DFT results

With r2SCAN+SOC, we obtain for the (001) surface of UTcC2 [Pnma] (11.0 Å film) an electron work function of 4.7 eV. Calculations on a CaY2Au3(110) slab [P4/mmm] (10.1 Å thick film) with HSE12s+SOC yield an electron work function of 3.2 eV. With r2SCAN, we obtain for a Ti2Nb5Mo(100) slab [I4/mmm] (4.6 Å thick film) an electron work function of 4.4 eV. With HSE06, we obtain for the (10-10) surface of Zr3IrGa5 [P-62m] (11.5 Å film) an electron work function of 3.7 eV. Calculations on a SrIn8(100) slab [I4/mmm] (9.8 Å thick film) with LDA (remark: doubtful: the cells may differ in a second way, such as a distortion that only some of them made, so their differences needn't come from the stated change) yield an electron work function of 3.9 eV. Calculations on a Mg5Pt3(101) slab [I4/mcm] (11.7 Å thick film) with HSE06 yield an electron work function of 3.6 eV. With HSE06, we obtain for a PdAg2(001) slab [Pnma] (18.1 Å thick film) (remark: doubtful) an electron work function of 4.5 eV. With HSE06, we obtain for a (10-10) film of Sc3Pt2Ga3 (about 12 Å thick (on the ordered crystal's own axes), with Ni for the outermost Pt) an electron work function of 3.5 eV. With HSE06, we obtain for a Ta2Ni2GeSi(010) slab [Pmc21] (14.1 Å thick film) an electron work function of 4.3 eV. With PBEsol, we obtain for a Ca3RhCu(001) slab [Pmmn] (6.5 Å thick film) an electron work function of 3.4 eV. With optB86b-vdW, we obtain for a V4W(11-20) slab [R-3m] (8.5 Å thick film) an electron work function of 4.9 eV. Calculations on the (110) surface of FePdNi4 [C2/m] (12.8 Å film) with r2SCAN yield an electron work function of 4.5 eV. With v2-sregTM, we obtain for the (100) surface of Ag4In5 [C2/m] (5.0 Å film) an electron work function of 4.1 eV. Calculations on an InAlS2(100) slab [I4/mcm] (11.7 Å thick film) with PBEsol yield an electron work function of 5.2 eV. With HSE06, we obtain for a Fe4Rh5Cu(101) slab [P4/mmm] (11.7 Å thick film) an electron work function of 3.9 eV. With HSE06, we obtain for a (10-10)-cut slab of Ti4Ir3 (with a thickness of about 13 Å) an electron work function of 3.7 eV. Calculations on an IrCo2Ga(110) slab [F-43m] (8.2 Å thick film) with HSE12s yield an electron work function of 4.7 eV. With PBEsol, we obtain for a hexagonal tantalum disilicide(11-20) slab (10.3 Å thick film) an electron work function of 4.3 eV. Experimentally, TaSi2 (P6222) has a work function of 4.71 eV (298 K). Calculations on a NbMnFeAl(110) slab [F-43m] (8.3 Å thick film) with PBEsol yield an electron work function of 4.6 eV. With r2SCAN+SOC, we obtain for a Sc2RuAl3(10-10) slab [P63/mmc] (4.6 Å thick film) an electron work function of 3.5 eV. With HSE12s, we obtain for a BaRh4Sn6(001) slab [I-42m] (14.4 Å thick film) an electron work function of 4.3 eV. Calculations on a (100) film of Mg3Si2 (about 8 Å thick, with Zn for the outermost Mg) with r2SCAN yield an electron work function of 3.8 eV. Calculations on the (11-20) surface of NaZr2AsTe2 [R-3m] (5.9 Å film) with PBEsol yield an electron work function of 3.9 eV. With PBEsol+D3(BJ), we obtain for a Sr3NBi(11-20) slab [P63/mmc] (14.5 Å thick film) an electron work function of 1.4 eV. With r2SCAN+SOC, we obtain for a Sc6Te3SeS2(010) slab [C2/m] (5.8 Å thick film) an electron work function of 3.1 eV. With LDA, we obtain for a ScAuSi(11-20) slab [P-6m2] (8.4 Å thick film) an electron work function of 4.5 eV. Calculations on a Sc5Si3(101) slab [I4/mcm] (11.9 Å thick film) with rev-vdW-DF2 yield an electron work function of 3.5 eV. Calculations on the (100) surface of TiNi4Cu3 [I4/mmm] (9.1 Å film) with r2SCAN yield an electron work function of 4.5 eV. With PBEsol, we obtain for a (10-11) film of Al (about 11 Å thick) an electron work function of 4.2 eV. Calculations on a Co3CuAl4(110) slab [P4/mmm] (6.0 Å thick film) with PBEsol yield an electron work function of 4.8 eV. Calculations on an AgCu3(110) slab [P4/mmm] (9.5 Å thick film) with r2SCAN (remark: doubtful) yield an electron work function of 4.4 eV. With r2SCAN, we obtain for a NbRuP(001) slab [Pnma] (14.3 Å thick film) an electron work function of 4.0 eV.